Calculated properties

| Compound | Space group | System | Method | Calculated lowest direct QP bandgap (G0W0, before subtracting the exciton binding energy) [eV] |
|---|---|---|---|---|
| In₄SnP₄F₂₄Cl₂ | C2 | gap: G0W0 | G0W0@r2SCAN | 7.27 |
| Sn₂TiHfO₆ | R3 | gap: G0W0 | G0W0@r2SCAN | 3.59 |
| cubic pyrochlore Sc₂Ge₂O₇ | - | gap: G0W0 | G0W0@r2SCAN | 6.57 |